Calculated properties

Calculations on tetragonal (P42/nmc) Hf₀.₅Zr₀.₅O₂ co-doped with 6.25 at.% Lu and 6.25 at.% Ta (cation basis) (zero pressure, one Hf₁₄Zr₁₄Lu₂Ta₂O₆₄ SQS) with r2SCAN+rVV10 yield a mean qB(Lu) of 2.24 e, a mean qB(Hf) of 2.74 e, a mean qB(Zr) of 2.70 e, a mean qB(Ta) of 3.01 e and a mean qB(O) of -1.35 e.
Calculations on BF* on Rh(211) with r2SCAN+rVV10//rev-vdW-DF2 (remark: the same calculation in rev-vdW-DF2 missed its lab check; the slab's lower magnetic state isn't used) yield a formation energy referenced to gas-phase BH₃, HF and H₂ of -3.62 eV.
With optB88-vdW//rev-vdW-DF2, we obtain for atomic C adsorbate/W(110) system (remark: the same calculation in rev-vdW-DF2 missed its lab check) a ΔE_form (ref. CH₄(g) and H₂(g)) of 0.80 eV.
Calculations on the cyclo[C(CH₂CH₃)(SiI)CHCHCHCH](ad) → C2H5C5H4(ad) + SiI(ad) reaction on the Ni termination of δ-Ni₂Si(100) (unit cell with b < a < c) with harmonic transition-state theory on RPBE//rev-vdW-DF2 (remark: only an estimate, as no saddle converged) yield a log₁₀ of the forward rate constant kf (s⁻¹) at 200 °C of 7.3, a log₁₀ of the forward rate constant kf (s⁻¹) at 300 °C of 8.3 and a log₁₀ of the forward rate constant kf (s⁻¹) at 400 °C of 9.1.
Calculations on substitutional Co on the Ta site at a stacking fault on the (0001) plane in TaSi₂ (P6₂22) (1/6[21̄1̄0] translation across the fault plane) with PBEsol on r2SCAN geometries (remark: not checked against measurements; the guest's magnetic state differs between sites; this method finds another magnetic state) yield a segregation energy at the site closest to the fault plane (negative = bound) of 0.477 eV and an E_seg at the most stable site near the fault, negative for binding of -0.197 eV.
With r2SCAN+rVV10, we obtain for a C atom (bonded to H and 2 C; one of 3 alike) of intact adsorbed pyridine on bare monoclinic-phase HfO₂ (1̄11) substrate (surface coverage 0.76 nm⁻²) a d(C–H) of 1.08 Å, a minimum C–C bond length of 1.38 Å, a d_max(C–C) of 1.39 Å and a vertical distance above the highest heavy atom of the adsorbate-free surface of 3.1 Å.
Calculations on the etch step (*Si)2(*SiH)CF + HF(g) → (*Si)(*SiH)CHF + *SiF (HF breaking the C-Si back bond; C in place of the reacting Si atom) on Si(100)-(2×1), with one H on each dimer atom (1.18 nm² cell) with HSE06-D3(BJ)//r2SCAN+rVV10 (remark: its k-points omit Γ, so the gap may be too wide) yield a calculated thin-slab bandgap (before the etch step, surface states included) of 2.06 eV, a highest occupied level of the slab relative to the vacuum level before reaction of -5.70 eV, an energy of the lowest unoccupied state of the initial slab, referenced to vacuum of -3.64 eV, a calculated energy gap Eg of the thin slab with its surface states at the transition state of 2.09 eV and a calculated post-reaction thin-slab bandgap (products adsorbed, surface states included) of 2.27 eV.
Calculations on the Ti_Mo + N_i defect complex in Mo (Im3̄m) (supercell with 108 lattice sites) with r2SCAN (remark: not checked against measurements; the interaction reaches far, so further shells and periodic images may matter) yield an E_bind for the most energetically favourable geometry found (positive if bound) of 0.610 eV.
Calculations on an O atom (bonded to 1 In, 2 Ga and 1 Zn at 1.89 to 2.21 Å) in a-InGaZnO (In:Ga:Zn = 2:2:1) (pristine structure from quench run 5) with r2SCAN with semicore states (remark: such values missed their lab check; a learned potential made the glass; the sign means little, as η is near 1) yield a ¹⁷O QCC (C_Q) of -1.36 MHz.
Calculations on the 13 O atoms (those within 4 Å of the defect) at an O vacancy (charge +2; the missing O was bonded to 2 Ga and 1 Zn; nearest metals Zn at 2.3 Å, Ga at 2.5 Å, Ga at 2.7 Å, In at 3.3 Å and Ga at 3.8 Å) in a-InGaZnO₄ at a low density of 5.24 g/cm³ with r2SCAN (remark: not checked against measurements; a learned potential made the glass; includes a lasting rearrangement of the glass; without the cell's charged background, about 0.2 eV higher per unit of positive charge) yield a mean O 1s binding energy shift in the initial-state approximation, relative to the same atoms without the defect of 0.00 eV.
Calculations on N on O's site in amorphous In-Ga oxide (In:Ga = 2:1) (at an O site originally bonded to Ga at 1.81 Å, In at 2.14 Å, In at 2.28 Å) with HSE06 (remark: a learned potential made the glass; not checked against measurements, and a related check on crystals missed; the RPA puts such levels lower in energy; one site in one model) yield a (+/−) defect level below the bottom of the conduction band of 0.65 eV.
With PBE0-D3(BJ)//ωB97X-D3(BJ), we obtain for the pyridine-loss channel leading to CoCl₂⁻ in gas-phase DEA to CoCl₂·py (py: pyridine) (remark: not checked against measurements) a thermochemical threshold at 0 K of -1.09 eV.
With r2SCAN+rVV10, we obtain for antipolar o-HfO₂ (Pbca) with Ti substituted at 12.5% of the cation sites (zero pressure, one Hf₂₈Ti₄O₆₄ SQS) an ECN of Ti of 6.5, an average bond length of Ti of 2.042 Å, an ECN of Hf of 6.9, an average bond length of Hf of 2.129 Å, an ECN of O of 3.4 and an average bond length of O of 2.114 Å.
With HSE06, we obtain for the N_O–Cuᵢ center in low quartz (SiO₂) (charge -1, spin 1/2, about C1 symmetry, nucleus: O with 2 Si at 1.60 to 1.71 Å, 2.74 Å from the atom with the most spin) (remark: this charge is never the stable one) an isotropic ¹⁷O hyperfine constant A_iso of -96.8 MHz, a ¹⁷O anisotropic hfi parameter (A∥ − a)/2 of -21.8 MHz, a CQ(¹⁷O) of -4.60 MHz, a ηQ of 0.48, a Voronoi atomic spin population ρ of 0.137 electrons and a Ns↑ − Ns↓ in the atom's PAW sphere of 0.011 electrons.
Calculations on one Co atom on a free-standing 1H-WSe₂ monolayer with an Se tetravacancy, two adjacent sites vacant in both the top and bottom faces with RPBE on r2SCAN+rVV10 geometries (remark: the same calculation in r2SCAN+rVV10 missed its lab check) yield a binding energy at the most stable site, relative to the free atom (positive = bound) of 3.23 eV, a saddle-point energy for permeation relative to the free atom of -2.47 eV, a relative energy of the deepest site (zero: adatom on pristine sheet) of -1.93 eV and a transition-state energy for passing through the sheet, relative to an adatom on the pristine sheet of -1.17 eV.
Calculations on AlF* + H* → Al* + HF* on the Ru(0001) surface with rev-vdW-DF2 (remark: this method puts whole depositions too far uphill) yield a ΔE of reaction with adsorbates at infinite separation of 2.43 eV.
With r2SCAN+rVV10, we obtain for EtI adsorbed on TiN(111), with a full layer of O in the places of the next N, and H on one O in three (intact molecule, surface coverage 1.08 nm^-2) (remark: an idealized termination) a net atoms-in-molecules (Bader) charge on the adsorbate of 0.05 e and a change in work function on adsorption (ΔΦ) of 0.05 eV.
With HSE06 on r2SCAN geometries, we obtain for a Zn atom (bonded to 4 O; 3.92 Å from the defect) at an O vacancy (charge 0; the missing O was bonded to 1 In and 3 Zn; nearest metals Zn at 1.5 Å, Zn at 1.7 Å, Zn at 1.8 Å, In at 2.3 Å and Zn at 3.3 Å) in a-InGaZnO (In:Ga:Zn = 1:1:4) (remark: such values missed their lab check; a learned potential made the glass) a ⁶⁷Zn quadrupolar coupling constant C_Q of 18.3 MHz.
Calculations on the elementary step cyclo[C(CH₂CH₃)CH₂CH₂CH₂CH]* → cyclo[C(CH₂CH₃)CH₂CH₂CHCH]* + H* on the Co(0001) surface with harmonic transition-state theory on RPBE//rev-vdW-DF2 (remark: the reactant is unbound in this method, so this means little) yield a log₁₀ of the forward rate constant kf (s⁻¹) at 200 °C of 9.9, a log₁₀ of the forward rate constant kf (s⁻¹) at 300 °C of 10.5 and a log₁₀ of the forward rate constant kf (s⁻¹) at 400 °C of 10.9.
Calculations on gaseous Rh(iPr-amd)(CO)2 (name: dicarbonyl(N,N'-diisopropylacetamidinato)rhodium) with ωB97M-V//ωB97X-D3(BJ) yield a weight of N-centered 2p orbitals in the vertical-ionization hole orbital of 73 %, a weight of Rh-centered 4d orbitals in the vertical-ionization hole orbital of 12 %, a weight of C-centered 2p orbitals in the vertical-ionization hole orbital of 8 % and an RMS radius of the vertically ionized orbital of 1.9 Å.
Calculations on an extra La atom in amorphous Al2SiO5 (charge 0, mean over cells' lowest sites) with DD-PBE0 on r2SCAN geometries (remark: not checked against measurements; a learned potential made the glass; charge or spin leaves the guest in some cells) yield a solution energy (atomic La reference) of -4.33 eV.
Calculations on Ni(tmeda) adsorbed on Al/Ni-terminated NiAl(110) (tmeda: tetramethylethylenediamine) with rev-vdW-DF2 yield a d_min(Ni_ads-Ni_surf) of 2.43 Å, a shortest adsorbate-to-substrate Ni–Al bond distance of 2.58 Å, an intra-adsorbate Ni–N bond length of 2.16 Å, an intra-adsorbate C–N bond length of 1.48 Å and a r(C–C) within the adsorbate of 1.51 Å.
With r2SCAN+rVV10, we obtain for a Si atom (bonded to N and 3 C) of intact adsorbed SiMe3(NMe2) on hydroxylated monoclinic ZrO2(-111), with 4.5 bridging OH per nm² (coverage 0.75 per nm²) (remark: a bond of the surface opens) a d(Si–N) of 1.80 Å, a minimum Si–C bond length of 1.87 Å, a longest Si–C bond of 1.88 Å and a vertical distance above the highest heavy atom of the adsorbate-free surface of 2.2 Å.
Calculations on the Va_W–Hᵢ center in 2H-WSe₂ (P6₃/mmc) (2H polytype, at the measured lattice, charge -1, C2v symmetry, local vibrational mode: the highest of 3, an asymmetric W-H-W stretch) with r2SCAN (remark: the ground state's spin is unsure; may depend on the cell's size and k-points) yield a KE(defect H)/KE(mode) of 1 and an angle between the c axis and the displacement of the defect H atom of 90 degrees.
Calculations on the gas-phase reaction As(NEt2)3 → As(NHEt)(NEt2)2 + C2H4 with r2SCAN-D4//PBE0-D3(BJ) (remark: not checked against measurements) yield a heat of reaction at 298 K (ΔH, negative if exothermic) of 75.8 kJ/mol.
With r2SCAN + Kubo-Greenwood on PBEsol geometries, we obtain for randomly placed Cl atoms on N sites in TaN (Fm-3m) (5.8 per 100 lattice sites, or 12% of the N sites, atoms at rest, averaged over directions) (remark: not checked against measurements; the perfect host distorts too; part may come from the host's own distortion; the lattice partly rebuilt itself on relaxing; a cell changed shape, which a film might not allow) an electrical resistivity in the T → 0 limit of 211 μΩ-cm and a ratio of residual resistivity ρ0 to defect content of 37 μΩ cm per % of sites.
With LAK on r2SCAN geometries, we obtain for a Zn atom (bonded to 3 O; to 4 O without the defect; 2.33 Å from the defect) at an O vacancy holding one H (charge +1; as H on metal; the missing O was bonded to 1 In and 3 Zn; nearest metals Zn at 1.9 Å, In at 2.1 Å, Zn at 2.3 Å, Zn at 2.8 Å and Zn at 3.2 Å) in a-In-Zn-O (cation ratio In:Zn = 1:3) (remark: such values missed their lab check; a learned potential made the glass) a ⁶⁷Zn quadrupolar coupling constant C_Q of 52.7 MHz.
With r2SCAN, we obtain for Cu_Zr in HfZrO₄ (P2₁) (atomically ordered alloy) a closest copper–oxygen distance, charge state +3 of 1.81 Å, an off-centre displacement of the Cu atom at charge +3 of 0.80 Å, a closest copper–oxygen distance, charge state +2 of 1.84 Å, an off-centre displacement of the Cu atom at charge +2 of 0.54 Å, a closest copper–oxygen distance, charge state +1 of 1.93 Å and an off-centre displacement of the Cu atom at charge +1 of 0.46 Å.
Calculations on the gas-phase reaction CH3NC(CH3)NCH2 → CH3NCCH2 + CH2NH with RPBE//PBE0-D3(BJ) (remark: the same calculation in ωB97M-V missed its lab check on main-group barriers) yield an activation enthalpy of an individual reaction step at 298 K of 253.4 kJ/mol.
With r2SCAN ΔSCF, we obtain for C on As's site next to interstitial H in zinc-blende GaAs (F-43m) (charge 0, atom: As with 4 Ga at 2.40 to 2.48 Å, 3.5 Å from the defect) (remark: such values missed their lab check; one k-point can split like atoms by about 0.3 eV) an EB(As 3d) − EB(As 3d, perfect crystal) of 0.20 eV, an initial-state component of the arsenic 3d XPS chemical shift, referenced to the defect-free host of 0.20 eV and a final-state term of the As 3d CLS (referenced to the defect-free bulk) of 0.00 eV.
With RPBE//rev-vdW-DF2, we obtain for CHCCHCHCHC on CsCl-structured RuSi(110), mixed Ru/Si termination (remark: the same calculation in rev-vdW-DF2 missed its lab check) a ΔE_form (ref. CH₄(g) and H₂(g)) of 9.51 eV.
With r2SCAN+rVV10//rev-vdW-DF2, we obtain for Al/Rh-terminated RhAl(110) with additional Al adatoms on top (slab area 1.01 × 10⁻¹⁴ cm² per cell) (remark: not checked against measurements; lies above a mixture of thinner and denser layers in rev-vdW-DF2) an integral formation energy per adsorbate at 5.9 nm⁻², Al(s) reference of -0.38 eV, an integral formation energy per adsorbate at 7.9 nm⁻², Al(s) reference of -0.41 eV and an integral formation energy per adsorbate at 9.9 nm⁻², Al(s) reference of -0.41 eV.